| formula | symmetry | case | theory | remark | result |
|---|---|---|---|---|---|
| bare Pt(111) | - | surface Pt atom (bonded to 9 Pt, and to C and Ni of the adsorbate; 0.1 Å above the adsorbate-free surface's top heavy atom) beside the adsorbed product of the step Ni(CO)4 → Ni(CO)3* + CO*, coverage 0.94 per nm² | r2SCAN on r2SCAN+rVV10 geometries | the program warned about the relaxation's electronic state; the product may have lower forms | ground-state Bader charge of Pt -0.05 e; Bader charge on core-ionised Pt, counting the hole's positive charge 0.03 e |
| TaB2 | P6/mmm | Pt on B's site | r2SCAN meta-GGA | - | QTAIM atomic charge q(Pt) -1.76 e; atomic magnetic moment of platinum 0 μB; trace of the relaxation volume tensor 16.8 Å3; minimum Pt-B distance 2.01 Å |